Calculated properties

ZrCoZn5 (P4/mmm), -2.4% biaxial (001) strain at constant perpendicular cell length
functional: r²SCAN
N(E) within ~0.2 eV of E_F: 0.602 states/eV per atom
strain energy: 14.59 meV per atom
mean in-plane stress σ_∥ (positive = tensile): -6.083 GPa